DFT results

With vdW-DF3-opt2, we obtain for alpha-ZrNI (Pmmn) an energy of formation of -1.53 eV/atom.
With r2SCAN+rVV10, we obtain for Mn3Rh4As (Im-3m) a density of 9.78 g/cm³, an energy above competing phases of 23 meV/atom, a cohesive energy of 5.06 eV/atom and a states at Fermi level of 0.28 per eV per atom.
Calculations on CoCsF$_{4}$ (P4/mmm) with r2SCAN+U yield a density of 4.49 g/cm³ and an energy above competing phases of -32 meV/atom.
With DFT (r2SCAN), we obtain for BaMn2S3 (Cmcm) a volume of 23.7 Å³/atom.
Calculations on HfCsTe$_{3}$ (P6$_{3}$/mmc) with DFT (r2SCAN) yield a volume of 37.9 Å³/atom.
Calculations on ThTe$_{2}$I$_{2}$ (C2/m) with r2SCAN+D4 yield a density of 6.00 g/cm³ and an energy above competing phases of -14 meV/atom.
With DFT (r2SCAN), we obtain for CuMgY (P$\bar{6}$2m) a bulk modulus of 63 GPa.
With PBE0, we obtain for KBrF$_{6}$ (potassium hexafluorobromate(V)) (Fm$\bar{3}$m) a calculated band gap of 6.23 eV.
With DFT (PBE), we obtain for Al$_{4}$Pd$_{3}$Ni (Im$\bar{3}$m) a bulk modulus of 156 GPa.
Calculations on Mg$_{4}$KSb$_{3}$ (R$\bar{3}$m) with DFT (r2SCAN) yield a density of 3.42 g/cm³, an energy above competing phases of -2 meV/atom and a cohesive energy of 2.52 eV/atom.
Calculations on 6H-rubidium trichloromanganate with r2SCAN+rVV10 yield a density of 3.24 g/cm³, an energy above competing phases of -12 meV/atom and a cohesive energy of 3.63 eV/atom. Experiment gives RbMnCl3 (P63/mmc) a density of 3.107 g/cm³ (hexagonal, hexagonal BaTiO3 type, X-ray density).
Calculations on Li4NiFe3O8 (C2) with hybrid DFT (HSE06) yield a band gap by HSE06 of 2.34 eV.
Calculations on Cu5Co2O7 (C2/m) with r2SCAN+U yield a largest atomic moment of 2.56 μB, a magnetisation of 0.00 T and a lead of parallel spins over the best other order of -97 meV per magnetic atom.
With DFT (PBE), we obtain for 4H-carborundum a density of 3.17 g/cm³, an energy above competing phases of -204 meV/atom and a cohesive energy of 6.41 eV/atom. Experimentally, it has a density of 3.211 g/cm³ (4H). Experimentally, SiC (phase not stated) has a cohesive energy of 1185 kJ/mol, or 6.141 eV per atom.
With hybrid DFT (HSE06), we obtain for MoBiBO$_{6}$ (P2$_{1}$) a calculated band gap of 4.01 eV.
With HSE06+D3, we obtain for InCuGeSe$_{4}$ (I$\bar{4}$) a calculated band gap of 1.79 eV. Experimentally, InCuGeSe4 (tetragonal) has a band gap of 1.26 eV.
Calculations on beta-CoCsO$_{2}$ with DFT (r2SCAN) yield a density of 4.91 g/cm³, an energy above competing phases of -30 meV/atom and a cohesive energy of 4.22 eV/atom.
Calculations on VK$_{2}$As$_{2}$ (Ibam) with DFT (r2SCAN) yield a density of 3.09 g/cm³, an energy above competing phases of -77 meV/atom and a cohesive energy of 3.10 eV/atom.
With r2SCAN+rVV10, we obtain for EuBi2O4Cl (P4/mmm) a calculated least direct gap of 0.79 eV.
With HSE06+D3, we obtain for NaSbTe2 (R-3m) a volume of 29.1 Å³/atom.
With r2SCAN+U, we obtain for FeCuNa$_{2}$O$_{4}$ (C2/m) a largest atomic moment of 4.01 μB, a magnetisation of 0.00 T and a lead of parallel spins over the best other order of -2.2 meV per magnetic atom.
Calculations on BiNaO$_{2}$ (C2/c) with hybrid DFT (HSE06) yield a calculated band gap of 2.00 eV.
With DFT (r2SCAN), we obtain for Cu$_{2}$Ca (Imma) a bulk modulus of 65 GPa.
Calculations on V$_{2}$HgCeO$_{8}$ (I$\bar{4}$m2) with hybrid DFT (HSE06) yield a calculated least direct gap of 3.19 eV.
With r2SCAN+rVV10, we obtain for K2Zr(PO4)2 (P-3m1) an energy of formation of -2.83 eV/atom.
With r2SCANh, we obtain for LiBiSe2 (P-3m1) a calculated least direct gap of 1.87 eV and a density of 6.37 g/cm³.
Calculations on Ti3Bi (Pm-3n) with DFT (r2SCAN) yield a density of 7.81 g/cm³, a cohesive energy of 4.27 eV/atom and a states at Fermi level of 0.52 per eV per atom.
Calculations on Ga$_{3}$OsTb (Pm$\bar{3}$m) with DFT (r2SCAN) yield an energy of formation of -0.55 eV/atom.
Calculations on Rb3CrO4 (P21) with r2SCAN+U (remark: the magnetic order is undecided) yield a largest atomic moment of 0.77 μB, a magnetisation of 0.07 T and a lead of parallel spins over the best other order of 0.0 meV per magnetic atom.
Calculations on ScCu$_{2}$LuS$_{4}$ (Pm) with HSEsol yield a net moment of 0.00 μB/atom.
Calculations on CoMgGe$_{2}$ (Cmcm) with DFT (r2SCAN) yield an energy of formation of -0.12 eV/atom.
Calculations on AgNa$_{3}$Te$_{2}$ (R$\bar{3}$c) with DFT (r2SCAN) yield a net moment of 0.00 μB/atom.